First-principles data

At the rev-vdW-DF2 level, NH3 adsorbed on Al/Co-terminated CoAl(110) precovered with 6.6 Al(CH3) per nm² (0.91 nm² cell) shows a shortest bond from adsorbate N to surface Al of 2.12 Å and a longest N-H bond length within the adsorbate of 1.03 Å. According to r2SCAN+rVV10, pyridine adsorbed on hydroxylated α-Al2O3(1-102), with 4.1 terminal OH and 4.1 bridging OH per nm² (not dissociated, surface concentration 0.82E14 cm-2) has a shortest bond from adsorbate N to surface Al of 2.03 Å and a largest change in C-N bond length on adsorption of 0.011 Å. At the r2SCAN+rVV10 level, atomic N adsorbed on AlN(0001), with three F for every four top Al atoms (coverage of 1.00 × 10¹⁴ cm⁻²) (remark: the slab has an unscreened polarization field; a bond of the surface opens) shows a shortest bond from adsorbate N to surface Al of 1.89 Å and a shortest bond from adsorbate N to surface N of 1.44 Å.